Calculated properties

## CsAuO (cesium gold oxide) (No. 63)
N12 results
computed band gap: 1.83 eV

## Nb-V-Ni compound Nb2VNi (No. 40), +0.8% uniaxial strain along [010]
HSE06 results
computed band gap: 0.00 eV

## inverse Heusler AlCoMn2, +1.8% shear strain between [110] and [001]
HSEsol results
remark: doubtful
computed band gap: 0.00 eV

## Pd2PtC2 (palladium platinum carbide) (No. 5), -4.5% biaxial strain in the (010) plane, other dimensions held
HSE06 results
computed band gap: 0.00 eV

## Mg2V2O7 (magnesium vanadium oxide) (No. 12)
HSE06 results
computed band gap: 4.05 eV

## CuSb (copper antimonide) (No. 11)
LAK results
computed band gap: 0.00 eV

## AmSb (americium antimonide) (No. 166)
HSE06 results
computed band gap: 0.00 eV

## Cu2GaFeO4 (P-6m2), +0.75% shear strain between [1-100] and [0001]
HSE06 results
computed band gap: 1.77 eV
experiment: CuGa0.5Fe0.5O2 (alloy, delafossite, R-3m): optical gap = 3.4 eV (film, direct)

## Ag2SbScSe4 (No. 40)
EV93 results
computed band gap: 0.50 eV

## ClF6K (No. 166), +0.8% biaxial strain in the (11-20) plane
PBEsol results
computed band gap: 3.18 eV

## Ba-Sc-Bi compound Ba3Sc2Bi4 (No. 12), +1.5% biaxial strain in the (100) plane
evGW0@r²SCAN results
remark: doubtful: the step to a band edge, which was taken from another method's bands, may not hold here
computed band gap: 1.19 eV

## VMo3B4 (vanadium molybdenum boride) (No. 36), Cmc21 order with 40% unlike pairs
HSE06 results
computed band gap: 0.00 eV

## RbNiF6 (R-3m), on the lattice of RbPdF6
optPBE-vdW results
computed band gap: 0.00 eV

## sanmartinite (O4WZn), +2% biaxial strain in the (010) plane
HSE12 results
computed band gap: 4.95 eV

## C2H8Cl2N4S2Zn (No. 2)
DD-RSH-CAM results
computed band gap: 7.13 eV

## MnPtSi2 (manganese platinum silicide) (No. 4)
PBEsol results
computed band gap: 0.00 eV